formula & symmetry & method & spin polarisation near the Fermi level [%] \\
\hline
Ti3MnFe2 & P4/mmm & AM05 & -29.99 \\